{"formula": "K2Sr3Si3O10", "sg": "C2/c", "xc": "r²SCAN", "nearest neighbours (Si–O) [Å]": 1.60, "nearest neighbours (Sr–O) [Å]": 2.44, "nearest neighbours (K–O) [Å]": 2.75}
{"formula": "Y5Ag2Bi", "sg": "I4/mcm", "xc": "r²SCAN", "nearest neighbours (Y–Ag) [Å]": 3.04, "nearest neighbours (Y–Bi) [Å]": 3.30}